DFT results

When a zero-bias junction of w-Al0.67Sc0.33N(0001) with Ti-terminated TiN(111) on both sides (8 cation planes thick, ordered alloy with zigzag chains of the rarer cation, rock-salt TiN strained to fit the film, abrupt single-domain model, polarized from bottom to top, with one added H atom in the layer of cation plane 4 from the bottom, one per 55 Å², neutral cell, planes counted from the interface that the polarization points away from) is calculated with r2SCAN+rVV10 (remark: not checked against measurements; the electrode is strained by up to 5.6%), the local cation–anion polar displacement normal to the interface at cation plane 1 is 0.58 Å, the local cation–anion polar displacement normal to the interface at cation plane 2 is 0.47 Å, the local cation–anion polar displacement normal to the interface at cation plane 3 is 0.46 Å, the local cation–anion polar displacement normal to the interface at cation plane 4 is 0.56 Å, the local cation–anion polar displacement normal to the interface at cation plane 5 is 0.58 Å and the local cation–anion polar displacement normal to the interface at cation plane 6 is 0.58 Å.